Calculated properties

Within r2SCAN, the yttrium bismuth oxide YBiO$_{3}$ (C2/c) is found to have an energy separation between the two highest valence bands of 0.00 eV.
the rhodium palladium phosphide RhPdP (Pnma) was studied in r2SCAN, where its elastic stiffness C44 equals 70.2 GPa, its elastic stiffness C55 equals 64.7 GPa and its elastic stiffness C66 equals 76.2 GPa.
Within r2SCAN+U, the magnesium zinc nickel oxide Mg$_{30}$ZnNiO$_{32}$ (P4/mmm) is found to have a valence band edge splitting ΔE$_{v}$ between spin channels of 0.29 eV and an opposite-spin conduction band edge above the CBM of 0.64 eV.
Within r2SCAN, the thallium barium fluoride TlBa$_{2}$F$_{8}$ (Imm2) is found to have a V/N of 15.2 Å^3/atom.
AlSnSe (R-3m) was studied in r2SCAN+rVV10, where its R(450 nm) equals 31 %, its R(550 nm) equals 29 %, its R(633 nm) equals 28 % and its R(650 nm) equals 27 %.
Sc4Ge2N (I4/mmm) was studied in r2SCAN, where its saturation magnetic polarisation J$_{s}$ equals 0.063 T and its spin polarisation at the Fermi level equals 53 %.
YAgSn2Se4 (P2/m) was studied in r2SCAN+rVV10, where its m$_{e}$*[010] equals 0.20 m₀, its m$_{e}$* (14° from [101]) equals 0.75 m₀ and its m$_{e}$* (12° from [10−1]) equals 3.0 m₀.
Within r2SCAN+rVV10, Ca4 I5 P1 (C2/m) is found to have an elastic stiffness C11 of 53.7 GPa, an elastic stiffness C12 of 9.1 GPa, an elastic stiffness C13 of 8.5 GPa, an elastic stiffness C22 of 52.5 GPa, an elastic stiffness C23 of 15.7 GPa and an elastic stiffness C33 of 42.3 GPa.
BaSrAgAu (F-43m) was studied in r2SCAN, where its Re(ε) at 633 nm equals -0.41 and its imaginary part of the relative permittivity at 633 nm equals 5.3.
Within r2SCAN+rVV10, the thallium mercury zirconium chloride Tl$_{2}$HgZrCl$_{6}$ (R3) is found to have a ⟨q$_{Bader}$⟩(Tl) of 0.77 e, a ⟨q$_{Bader}$⟩(Hg) of 0.05 e, a ⟨q$_{Bader}$⟩(Zr) of 2.45 e and a ⟨q$_{Bader}$⟩(Cl) of -0.67 e.
As2 La6 Sn1 Te3 (C2/m) was studied in r2SCAN+rVV10, where its elastic stiffness C44 equals 64.3 GPa, its elastic stiffness C55 equals 28.5 GPa, its elastic stiffness C66 equals 23.7 GPa, its elastic stiffness C15 equals 19.5 GPa, its elastic stiffness C25 equals -10.1 GPa and its elastic stiffness C35 equals -8.1 GPa.
the lithium barium iron nitride LiBa$_{2}$Fe$_{2}$N$_{3}$ (C2/c) was studied in r2SCAN, where its hole effective mass along a direction 7° from [10−1] equals 0.38 m₀, its hole effective mass along the b axis equals 2.4 m₀ and its hole effective mass along a direction 8° from [101] equals 9.3 m₀.